1. CoCrSe3 (Cmc2_1, No. 36): r²SCAN + spin-orbit coupling magneto-crystalline anisotropy energy density K_MCA 0.54 MJ/m³, magnetic anisotropy energy (MAE) 0.16 meV per magnetic atom, anisotropy field 2.5 T, hardness parameter κ 1.53, theoretical limit of the magnetic energy product (BH)_max 58 kJ/m³
2. Ca2MnO4 (I41/acd): r2SCAN meta-GGA Néel transition temperature 74 K, mean-field transition temperature TMF 171 K, Weiss constant θ -204 K, bandwidth of spin-wave excitations 32 meV, speed of the fastest magnons 13 km s⁻¹, smallest spin wave velocity 0.69 km s⁻¹ [experimental value: Néel temperature 114 K]
3. La2Au4Al3 (Cmce, No. 64): r2SCAN meta-GGA asymmetry parameter η of the La EFG tensor 0.78
4. K4CoIr3S8 (R-3m, No. 166), Ir-193 Moessbauer spectrometry: r2SCAN meta-GGA ΔEQ(Ir) 1.64 mm/s, EFG Vzz (Ir) 9.78 ×10²¹ V/m², asymmetry parameter η of the Ir EFG tensor 0.74
5. Ca3TaN3 (Cmcm, No. 63): r²SCAN shifted to the HSE06 gap index of refraction at 589 nm 2.13
6. Ba2ZnF6 (I4/mmm, No. 139), oxygen incorporated on the fluorine sublattice (O_F), on the 4c site with fractional coordinates (0, 0.5, 0): r²SCAN with HSE06 band edges (0/+1) donor level above the valence band 0.89 eV
7. Ta2IrB2 (Immm, No. 71): r2SCAN meta-GGA asymmetry parameter η of the Ta EFG tensor 0.24, EFG Vzz (Ir) 8.29 ×10²¹ V/m², asymmetry parameter η of the Ir EFG tensor 0.56
8. SmIr3B2 (P6/mmm, No. 191): HSE06 hybrid DFT intrinsic a-axis thermopower at room temperature -2 μV/K, intrinsic a-axis thermopower at 600 K -5 μV/K, intrinsic a-axis thermopower at 900 K -8 μV/K, thermopower S (undoped, c direction, 300 K) -8 μV/K, thermopower S (undoped, c direction, 600 K) -14 μV/K, thermopower S (undoped, c direction, 900 K) -21 μV/K